Calculated properties

| crystal | symmetry | case | functional | remark | result | experimental value |
|---|---|---|---|---|---|---|
| L12 MnPt3 | Pm-3m | (111) surface, 4.5 Å film | DFT (PBEsol) | doubtful | electronic density of states near the Fermi level (within about 0.2 eV) 1.116 states/eV per atom | - |
| MoAsBr | - | S substituting for Br in a sheet, 1 in 12 | DFT (PBEsol) | doubtful | work function Φ 5.9 eV | - |
| cubic nickel diphosphide(001) surface | Pa-3 | 10.8 Å thick | DFT (PBEsol) | - | average nearest-neighbor distance ⟨dNN⟩ 2.168 Å; slab thickness between the outermost nuclei 8.706 Å; closest atom–atom distance 2.121 Å | - |
| Fe3Ni | Cmmm | (010) surface, 7.8 Å film | DFT (PBEsol) | - | magnetization M 2.2 μB per atom | - |
| Ag3 Cl4 Li1(100) surface | C2/m | 12.8 Å thick | LDA (VWN) | doubtful: it includes the strain energy of another functional's geometry | surface energy σ 0.3 J/m² | - |
| C1 Mo1 N3 Ta1 W2 | P3m1 | - | PET-OMat-S (machine-learned potential) | - | incompressibility 347 GPa | - |
| Cd3 S1 Se1 Te1 | P3m1 | neutral Cd self-interstitial, 24-atom cell, μi = μi(pure element) | DFT (PBE) | - | E_form 1.8 eV | - |
| Al9 Ga3 N1 O17 | P1 | - | DFT (PBEsol) | - | largest atomic spin magnetic moment 0.563 Bohr magnetons | - |
| CoPtNi2Si4 | P21/m | (001) surface, 7.7 Å film | optB86b-vdW | - | work function Φ 5.2 eV | - |
| hcp In | P63/mmc | Cd substituting for In, 2.78% Cd | DFT (PBEsol) | - | electronic density of states near the Fermi level (within about 0.4 eV) 0.476 states/eV per atom | - |
| WC-type vanadium mononitride(11-20) surface | - | 5.4 Å thick | DFT (PBE) | - | theoretical Eg 0.0 eV | bulk VN (NaCl type, Fm-3m): band gap = 0 eV (a metal, no gap) |
| Ca1 Si1 Sr1(010) surface | Pnma | 4.9 Å thick | DFT (PBEsol) | - | surface energy σ 0.6 J/m² | - |
| ordered In0.5Ga0.5Sb(010) surface | Cm | 5.7 Å thick | DFT-LDA | doubtful: it includes the strain energy of another functional's geometry | surface energy σ 0.4 J/m² | - |
| orthorhombic NiGe | Pnma | - | DFT (PBEsol) | - | electronic density of states near the Fermi level (within about 0.2 eV) 0.297 states/eV per atom | - |
| germanium monotelluride | - | thin film exposing the (100) face, with a thickness of about 12 Å | r²SCAN+rVV10 | - | ionization potential 4.2 eV | - |
| D03 trimanganese silicide | - | neutral Mn antisite on the Si site, 32-atom supercell | DFT (PBE) | doubtful | average outward displacement of the defect's nearest neighbors -0.015 Å; greatest distance moved by any host atom 0.015 Å | - |
| ordered Ba0.5Sr0.5ZnOS | Amm2 | - | HSE06@PBE | - | theoretical Eg 3.6 eV | - |
| C1 Ge3 Si4(010) surface | Cm | 9.2 Å thick | r²SCAN+D3(BJ)-ATM | - | work function Φ 4.8 eV | - |
| Mg2 O7 Zn5 | R3m | - | vdW-DF-cx | - | theoretical largest spacing between adjacent energy levels near the Fermi level 1.198 eV; theoretical HOMO-LUMO energy gap ΔEHL 1.198 eV | - |
| Pb1 S2 Sn1 | R-3m | - | MS2 | doubtful: it includes the strain energy of another functional's geometry | E_form -0.5 eV/atom | - |
| C1 N1 Ti2 | P4/mmm | Nb at the Ti position (next to 4 C and 2 N), 1/16 substitution | r2SCAN meta-GGA | - | electronic density of states near the Fermi level (within about 0.4 eV) 0.311 states/eV per atom | - |
| ordered W0.5Mo0.5O3 | Amm2 | neutral F at an interstitial site, 32-atom cell, μi = μi(pure element) | rev-vdW-DF2 | - | E_form 1.6 eV | - |
| HfZrSi2 | P21/m | (010) surface, 5.7 Å film | PET-MAD-S 1.6 (machine-learned potential) | - | surface energy σ 2.0 J/m² | - |
| TiNbN2 | P3m1 | - | SevenNet-l3i5 (machine-learned potential) | - | E_form -1.1 eV/atom | - |